At the PET-OMAD-S (machine-learned potential) level, Cd2Zn3SSe4 (C2) shows a shear modulus (Hill average) of 22.73 GPa, a Young's modulus (Hill average) of 60.51 GPa, a Poisson's ratio (Hill average) of 0.331, a longitudinal speed of sound in a polycrystal of 4.097 km/s, a transverse speed of sound in a polycrystal of 2.059 km/s and an elastic Debye temperature of 239.0 K.